Calculated properties

When Ti2N (P-3m1) is calculated with r2SCAN (remark: the magnetic order is undecided), the net magnetic moment is 0.1 μB/atom.
When Mg2Cu2GeSi (P4mm) is calculated with r2SCAN, the net magnetic moment is 0.0 μB/atom.
We ran r2SCAN on NiPY (I41md, #109) and found that its net magnetic moment is 0.0 μB/atom.
We ran r2SCAN+D4 on AuCN (R3m, #160) and found that its net magnetic moment is 0.0 μB/atom.
When BrSrTe2 (Cmcm, #63) is calculated with r2SCAN+rVV10, the net magnetic moment is 0.0 μB/atom.
We ran r2SCAN on HoO2SbTh (I4mm, #107) (remark: 4f moments left out) and found that its net magnetic moment is 0.0 μB/atom.
We ran r2SCAN on AuIn4LiPt (P4/mmm, #123) and found that its net magnetic moment is 0.0 μB/atom.
We ran HSE06+D3 on TlHS (P21) and found that its net magnetic moment is 0.0 μB/atom.
When K3NaMgCl6 (R-3c) is calculated with r2SCAN, the net magnetic moment is 0.0 μB/atom.
We ran r2SCAN+rVV10 on rock-salt BiHo (remark: 4f moments left out) and found that its net magnetic moment is 0.0 μB/atom.
We ran r2SCAN+rVV10 on F6NaScTl2 (Fm-3m, #225) and found that its net magnetic moment is 0.0 μB/atom.
We ran PBE on SSeY (P4/nmm, #129) and found that its net magnetic moment is 0.0 μB/atom.
We ran r2SCAN+rVV10 on Cs2LiAlCl6 (Fm-3m) and found that its net magnetic moment is 0.0 μB/atom.
When BaGaGe2Ir (Imm2, #44) is calculated with r2SCAN, the net magnetic moment is 0.0 μB/atom.
When F2S8Sn (P1, #1) is calculated with r2SCAN, the net magnetic moment is 0.0 μB/atom.
We ran r2SCAN+D4 on NNbO7W (Imm2, #44) and found that its net magnetic moment is 0.0 μB/atom.